Simulation summary

Q: What does LC-ωPBE-D3(BJ)/SMD//B3LYP-D4 give for the reaction of Si(OH)3(OCH2CH3) with H3PO4 in aqueous solution to form CH3CH2OH and Si(OH)3(OP(O)(OH)2) (undissociated molecules at 1 mol/L in pure water, no explicit solvent) (remark: checked against only a few measurements)?
A: The Gibbs energy of reaction at 25 °C is -3.3 kJ/mol.

Q: What does r²SCAN-D4/SMD//B3LYP-D4 give for the reaction SiF2(NH2)(N(SiH3)2) + H2O2 → SiF2(NH2)(OOH) + SiH3(NHSiH3) in aqueous solution (undissociated molecules at 1 mol/L in pure water, no explicit solvent) (remark: checked against only a few measurements)?
A: The Gibbs energy of reaction at 25 °C is -17.9 kJ/mol.

Task: estimate the DLPNO-CCSD(T)/CBS//B3LYP-D4 plus ωB97M-V/SMD solvation result for the formation of H2O and Zn(OH)(OTeH)(H2O)2 from H2O2 and Zn(OH)(TeH)(H2O)2 in aqueous solution (undissociated molecules at 1 mol/L in pure water, no explicit solvent) (remark: checked against only a few measurements).
Answer: Gibbs energy of reaction at 25 °C -203.1 kJ/mol

Q: What does ωB97M-V/C-PCM//B3LYP-D4 give for the formation of SiH2F(OH) and H2 from HF and SiH3(OH) in aqueous solution (undissociated molecules at 1 mol/L in pure water, no explicit solvent) (remark: checked against only a few measurements)?
A: The Gibbs energy of reaction at 25 °C is -122.9 kJ/mol.

Q: What does ωB97M-V/C-PCM//B3LYP-D4 give for the aqueous reaction H2O + GeF2(OH)(SiH3) → GeF2(OH)2 + SiH4 (undissociated molecules at 1 mol/L in pure water, no explicit solvent) (remark: checked against only a few measurements)?
A: The Gibbs energy of reaction at 25 °C is -11.2 kJ/mol.

Q: What does LC-ωPBE-D3(BJ)/SMD//B3LYP-D4 give for the aqueous reaction Si(OH)2(CH3)(OSi(OH)3) + H2O2 → Si(OH)2(CH3)(OOH) + Si(OH)4 (undissociated molecules at 1 mol/L in pure water, no explicit solvent) (remark: checked against only a few measurements)?
A: The Gibbs energy of reaction at 25 °C is 28.9 kJ/mol.

Task: estimate the ωB97M-V/SMD//B3LYP-D4 result for the formation of GeH(OH)2(ONH2) and GeH4 from NH2OH and GeH(OH)2(GeH3) in aqueous solution (undissociated molecules at 1 mol/L in pure water, no explicit solvent) (remark: checked against only a few measurements).
Answer: Gibbs energy of reaction at 25 °C -9.8 kJ/mol and electronic energy of reaction -3.0 kJ/mol

Task: estimate the PBE0-D3(BJ)/SMD//B3LYP-D4 result for the aqueous-phase reaction between H2O2 and Ti(NH2)3(NHTi(NH2)3) producing Ti(NH2)4 and Ti(NH2)3(OOH) (undissociated molecules at 1 mol/L in pure water, no explicit solvent) (remark: checked against only a few measurements).
Answer: Gibbs energy of reaction at 25 °C -43.0 kJ/mol

Q: What does ωB97M-V/C-PCM//B3LYP-D4 give for the formation of SiH3(ONH2) and H2 from NH2OH and SiH4 in aqueous solution (undissociated molecules at 1 mol/L in pure water, no explicit solvent) (remark: checked against only a few measurements)?
A: The Gibbs energy of reaction at 25 °C is -50.1 kJ/mol.

Task: estimate the r²SCAN-D4/SMD//B3LYP-D4 result for the conversion of Al(OH)2(NHAlCl2(H2O))(H2O) into Al(OH)2(NH2)(H2O) and AlFCl2(H2O) by reaction with HF in water (undissociated molecules at 1 mol/L in pure water, no explicit solvent) (remark: checked against only a few measurements; the continuum hydrates HF too weakly).
Answer: Gibbs energy of reaction at 25 °C -78.7 kJ/mol

Q: What does ωB97M-V/C-PCM//B3LYP-D4 give for the aqueous reaction CH3C(O)OOH + Si(NH2)3(SiH3) → CH3COOH + Si(NH2)3(OSiH3) (undissociated molecules at 1 mol/L in pure water, no explicit solvent) (remark: checked against only a few measurements)?
A: The Gibbs energy of reaction at 25 °C is -550.3 kJ/mol.

Task: estimate the PBE0-D3(BJ)/SMD//B3LYP-D4 result for the aqueous reaction SiH2F(SiH3) + HOCl → HCl + SiH2F(OSiH3) (undissociated molecules at 1 mol/L in pure water, no explicit solvent) (remark: checked against only a few measurements).
Answer: Gibbs energy of reaction at 25 °C -425.8 kJ/mol